PET-OMat-S (machine-learned potential) run on 4H-carborundum finished: energy relative to the R3m structure = 1.27 meV/atom